Q: What does PBEsol on r2SCAN geometries give for substitutional rhenium on an titanium site in a-Ti₃₅Al₁₅N₅₀ (mean of the per-site values) (remark: not checked against measurements; a learned potential made the glass; some hops differ from the host atom's; some hops don't start from their lowest state; sites were chosen for an easy hop of the host's atom)?
A: The impurity–vacancy binding energy with a neighboring V_Ti (positive values mean attraction) is -0.09 eV and the vacancy-mechanism activation energy referenced to Ti self-diffusion, ΔEm − Eb with Eb positive for attraction is 0.37 eV.